DFT results

DFT-r2SCAN gives CoIr (Pmmn) a site-projected magnetic moment of Co of 2.06 μ_B and a site-projected magnetic moment of Ir of 0.34 μ_B.

DFT-r2SCAN gives the sodium manganese plutonium sulfide Na$_{4}$MnPu$_{3}$S$_{8}$ (R-3m) a site-projected magnetic moment of Mn of -4.44 μ_B and a site-projected magnetic moment of Pu of 4.48 μ_B.

r2SCAN+U predicts that the francium tungsten fluoride Fr$_{3}$WF$_{8}$ (I-42m) has a site-projected magnetic moment of W of 0.51 μ_B.

DFT-r2SCAN predicts that the iron nickel silicide Fe$_{3}$NiSi (P2$_{1}$3) has a site-projected magnetic moment of Fe of 2.88 μ_B, a site-projected magnetic moment of Ni of 0.43 μ_B and a site-projected magnetic moment of Si of -0.06 μ_B.